Simulation summary

| formula | symmetry | case | theory | result |
|---|---|---|---|---|
| Ca3GeS | Pm-3m, cubic | - | DFT-PBE | shear modulus (Hill average) 26.77 GPa; Young's modulus (Hill average) 65.23 GPa; elastic constant C11 103.8 GPa; elastic constant C12 6.04 GPa; elastic constant C44 17.46 GPa |
| SnGeSi4N8 | Pm | +1.2% uniaxial strain along [100] | DFT-PBE | theoretical band gap 2.61 eV |